r2SCAN+rVV10 predicts that chromium tetrafluoride [Fdd2, #43] has a ρ_calc of 3.40 g/cm^3, a decomposition energy ΔEd (compound minus competing phases) of 101 meV/atom and an energy of cohesion of 4.09 eV per atom. Measurements on CrF4 (amorphous) find a density of 2.89 g/cm³. r2SCAN meta-GGA predicts that Au4 Ir1 Zn5 [P4mm, #99] has a ρ_calc of 14.29 g/cm^3, a decomposition energy ΔEd (compound minus competing phases) of 21 meV/atom, an energy of cohesion of 3.03 eV per atom and a density of states at the Fermi level of 0.23 per eV per atom.